Ir(C2H4)2(acac)/purge/NH3/purge cycle for thermal ALD of Ir on Ir(111), doses: 10 Pa for 2 s then 100 Pa for 10 s, with 5 s purges, acac: acetylacetonate / a mean-field microkinetic model on optB88-vdW//rev-vdW-DF2 (worse than guessing on published processes) (remark: this model missed its lab check; the model has no sink for the precursor's carbon, so any that stays limits growth; no growth of Ir, with solid C favoured; that may be false, as this functional puts deposition too far uphill) / net Ir atom uptake per ALD cycle at 200 °C: 0.00 atoms/nm²
thermal IrSi ALD on IrSi(011) (Si termination, b < a < c) with IrCl(CO)3 precursor followed by SiH4 co-reactant, doses: 10 Pa for 2 s then 100 Pa for 10 s, with 5 s purges / a mean-field microkinetic model on optB88-vdW//rev-vdW-DF2 (worse than guessing on published processes) (remark: this model missed its lab check; growth from the precursor alone may be false; the model has no sink for the precursor's carbon, so any that stays limits growth; some by-products' volatility is assumed; unlimited, CVD-like growth from an endless supply of gas, off the film's composition; the amount may depend on the film's assumed reach) / net Ir atom uptake per ALD cycle at 400 °C: 65 atoms/nm² / net Si atom uptake per ALD cycle at 400 °C: 110 atoms/nm²